crystal & space group & case & method & remark & result \\
\hline
ThFeAl & C2/m & - & DFT (r2SCAN) & - & heat of formation -0.20 eV atom⁻¹ \\
Mo$_2$Ni$_3$Ge & R$\bar{3}$m & - & DFT (r2SCAN) & - & maximum local magnetic moment 0.38 Bohr magnetons; magnetization 0.19 T; Fermi-level spin polarization magnitude 7 %; E(lowest non-FM order) − E(FM) 5.1 meV per magnetic atom \\
Ca5Y3Mn3Ti5O24 & P1 & - & DFT (r2SCAN) & hardly tested for such a crystal & μ₀H_A (r²SCAN) 1.8 T; magnetic hardness parameter κ (r2SCAN) 1.70; magnetic energy product limit calculated with r²SCAN 19 kJ/m³ \\
Fe$_5$Ni$_2$ & I4/mmm & - & DFT (r2SCAN) & - & volume per atom 11.5 Å3/atom \\
Sr$_2$TeCl$_2$ & P$\bar{3}$m1 & - & DFT (r2SCAN) & - & heat of formation -2.52 eV atom⁻¹ \\
ordered CuBTe$_{0.5}$Se$_{1.5}$ & C2 & (30$\bar{1}$) facet & DFT (r2SCAN) & - & surface energy σ 0.36 J/m2 \\
La$_3$VO$_6$ & Cmc2$_1$ & - & hybrid DFT (HSE06) & - & total magnetic moment per atom 0.20 μB/atom \\
GdFeO3-type YVO$_3$ & - & (100) facet & DFT (r2SCAN) & - & surface energy σ 1.50 J/m2 \\
LiBaSb & P63/mmc & - & DFT (r2SCAN) & - & bulk modulus B$_0$ 32 GPa \\
KBi$_5$S$_8$ & C2/m & - & hybrid DFT (HSE06) & - & volume per atom 29.0 Å3/atom \\
Ta$_2$BC & Cmcm & - & r²SCAN+DMFT at 600 K with a fixed double counting, paramagnetic & - & paramagnetic DMFT band gap 0.0 eV; m*/m$_{band}$ (DMFT) 1.05; linear specific-heat coefficient γ (DMFT, per f.u.) 3.0 mJ/(mol K²); equal-time local moment from DMFT 1.652 Bohr magnetons; DMFT persistent local moment 0.08 Bohr magnetons \\
beta-HfMo2O8 & C2/c & - & DFT (r2SCAN) & - & total magnetic moment per atom 0.00 μB/atom \\